We ran DFT (PBEsol) on the band of the antisymmetric deformation of CH3 bonded to O (2 modes per cell) at the reacting site after the step O-H* + SiMe3(OMe) → O-SiMe2(OMe)* + CH4 on α-cristobalite SiO2(101) slab bearing 4.9 single silanols (≡Si-OH) per square nanometer of surface (in-plane cell area of 1.6 nm²) (remark: such values missed their lab check in r2SCAN+rVV10; the product may have lower forms) and found that its harmonic wavenumber (intensity-weighted mean) is 1425 cm-1. We ran DFT (PBEsol) on the band of the skeletal bend at CH bonded to two C and Pt (mixed with the skeletal bend at C bonded to three C; the higher in wavenumber of 2 such; one mode per cell) at the reacting site after the step Pt(MeCp)Me3 → Pt(MeCp)Me2* + Me* on clean Ir(111) (in-plane cell area of 1.0 nm²) (remark: such values missed their lab check in r2SCAN+rVV10; other bonds also changed, which the equation doesn't show; the product may have lower forms) and found that its harmonic wavenumber is 551 cm-1. We ran RPBE at r2SCAN's lattice on a Mg–Si defect pair (Mg_{Ga}–Si_{Ga}) in beta-gallium sesquioxide (C2/m) (charge 0, at a 6-fold site of Ga and a 4-fold site of Ga, C1 symmetry, local vibrational mode: the 3rd highest of 4, mainly a stretch of O-Si) (remark: its lab check passed, but had no case like this) and found that its harmonic wavenumber is 848 cm-1. We ran DFT (PBEsol) on the band of the Si-O stretch of OH bonded to Si (mixed with the bend of OH bonded to Si; motion of the slab's own bonds; the lower in wavenumber of 2 such; one mode per cell) at the reacting site after the step H2O(g) → OH* + H* (at the two atoms of one dimer (bare Si and bare Ge)) on otherwise H-passivated Si(001)-(2×1) surface (in-plane cell area of 2.4 nm²) (remark: the product may have lower forms) and found that its harmonic wavenumber is 768 cm-1. When the band of the C-O stretch of CO bonded to three Rh (one mode per cell) at the reacting site after the step CoCp(CO)2 → Co(C5H5)(CO)* + CO* on bare Rh(111) (1.0 nm² cell) is calculated with DFT (PBEsol) (remark: such values missed their lab check in r2SCAN+rVV10; the product may have lower forms), the harmonic wavenumber is 1720 cm-1. When the band of the N-H stretch of weakly hydrogen-bonded NH bonded to Hf and Si (one mode per cell) at the reacting site before the step N-Hf(NH2)(NMe2)2* + NH3 → N-Hf(NH2)2(NMe2)* + HNMe2 (earlier: Hf(NMe2)4 binds at N-H and loses NMe2 as HNMe2, then NH3 replaces the grafted group's NMe2 with NH2, releasing HNMe2) on (0001) surface of β-Si3N4 bearing 6.0 NH2 and 6.0 NH per square nanometer (in-plane cell area of 1.5 nm²) is calculated with DFT (PBEsol) (remark: such values missed their lab check in r2SCAN+rVV10), the harmonic wavenumber is 3430 cm-1. We ran rev-vdW-DF2 on the band of the symmetric Mo-N stretch of NH bonded to three Mo (one mode per cell) at the reacting site after the step NH2* → NH* + H* (earlier: NH2 is adsorbed alone) on clean Mo(110) (in-plane cell area of 1.1 nm²) (remark: such values missed their lab check in r2SCAN+rVV10; the product may have lower forms) and found that its harmonic wavenumber is 555 cm-1. When Ga on Si's site next to interstitial C in 4H-SiC (P63mc) (4H polytype, charge 0, Cs symmetry, local vibrational mode: the only one, mainly a stretch of C-C) is calculated with PBEsol at r2SCAN's lattice, the harmonic wavenumber is 1749 cm-1. We ran DFT (PBEsol) on the band of the O-H stretch of OH bonded to two Ga (one mode per cell) at the reacting site after the step O-GaMe2* + H2O → O-GaMe(OH)* + CH4 (earlier: GaMe3 binds at O-H and loses Me as CH4) on amorphous InGaZnO4 with 6.9 OH/nm² (in-plane cell area of 1.2 nm²) (remark: such values missed their lab check in r2SCAN+rVV10; one small patch, and a learned potential made the glass; the product may have lower forms) and found that its harmonic wavenumber is 3706 cm-1. When interstitial Al in wurtzite AlN (P63mc) (charge +3, Cs symmetry, local vibrational mode: the highest of 2, mostly of atoms other than the defect's Al) is calculated with RPBE at r2SCAN's lattice (remark: may lie within the host's longitudinal optical band), the harmonic wavenumber is 911 cm-1. We ran DFT (PBEsol) on the band of the antisymmetric N-C stretch of CH3 bonded to N (3 modes per cell) at the reacting site after the step S-H* + Hf(NMe2)4 → S-Hf(NMe2)3* + HNMe2 on Ge(100)-(2×1), with one SH and one H on each dimer, and every SH on the same side of the row (1.3 nm² cell) (remark: the product may have lower forms) and found that its harmonic wavenumber (intensity-weighted mean) is 1180 cm-1. We ran RPBE at r2SCAN's lattice on a N–vacancy defect pair (N_{P}–Vac_{P}) in 3C-gallium monophosphide (charge -1, C1 symmetry, local vibrational mode: the highest of 3) and found that its harmonic wavenumber (64-site cell, one k-point) is 491 cm-1. We ran PBEsol at r2SCAN's lattice on a Be–F defect pair (Be_{Ga}–F_{i}) in wurtzite gallium mononitride (P63mc) (charge 0, C1 symmetry, local vibrational mode: the 3rd highest of 5, in a phonon gap) (remark: its lab check passed, but had no case like this) and found that its harmonic wavenumber is 457 cm-1. When the band of the O-H stretch of hydrogen-bonded OH bonded to two Al (one mode per cell) at the reacting site before the step Ru(chd)(CO)3 → Ru(chd)(CO)2* + CO (chd = 1,3-cyclohexadiene) on hydroxylated α-Al2O3(0001), with 15.3 bridging OH per nm² (1.4 nm² cell) is calculated with DFT (PBEsol) (remark: such values missed their lab check in r2SCAN+rVV10), the harmonic wavenumber is 3403 cm-1. We ran DFT (r2SCAN) on N substituting for O (N_{O}) in A-lanthanum sesquioxide (charge -1, at a 4-fold site of O, C3v symmetry, local vibrational mode: the only one, 2-fold degenerate) (remark: its lab check passed, but had no case like this; may lie within the host's longitudinal optical band) and found that its harmonic wavenumber is 559 cm-1. We ran HSE06 at r2SCAN's lattice on Be on Al's site next to O on As's site in zinc-blende AlAs (F-43m) (charge 0, C3v symmetry, local vibrational mode: the highest of 7, 2-fold degenerate) and found that its harmonic wavenumber (64-site cell, one k-point) is 572 cm-1. When a Be–Si defect pair (Be_{Ga}–Si_{Ga}) in cubic gallium monoarsenide (charge 0, Cs symmetry, local vibrational mode: the 3rd highest of 6) is calculated with DFT (r2SCAN), the harmonic wavenumber is 436 cm-1 and the harmonic wavenumber (64-site cell, one k-point) is 428 cm-1. We ran rev-vdW-DF2 on the band of the symmetric Si-Cl stretch of Cl bonded to Si (mixed with the Hf-O stretch of O bonded to three Hf and Si; skeletal bend at Si bonded to two Cl, two O and Si; the lower in wavenumber of 2 such; one mode per cell) at the reacting site after the step O-H* + Si2Cl6 → O-Si(SiCl3)Cl2* + HCl (SiCl3 = trichlorosilyl) on hydroxylated m-HfO2(-111) surface (OH coverage: 2.3 nm⁻² terminal, 2.3 nm⁻² bridging) (in-plane cell area of 1.3 nm²) (remark: such values missed their lab check in r2SCAN+rVV10; the product may have lower forms) and found that its harmonic wavenumber is 400 cm-1. When a Cl–H defect pair (Cl_{Te}–H_{i}) in zinc telluride (F-43m) (charge 0, C2v symmetry, local vibrational mode: the 3rd highest of 4, a bend or wag of H across its bonds to Zn and Zn) is calculated with RPBE at r2SCAN's lattice, the harmonic wavenumber (64-site cell, one k-point) is 501 cm-1. When the band of the umbrella of CH3 bonded to C (2 modes per cell) at the reacting site after the step AlMe2(OiPr) → AlMe(OiPr)* + Me* on clean Ru(0001) (in-plane cell area of 1.0 nm²) is calculated with rev-vdW-DF2 (remark: such values missed their lab check in r2SCAN+rVV10; the product may have lower forms), the harmonic wavenumber (intensity-weighted mean) is 1353 cm-1.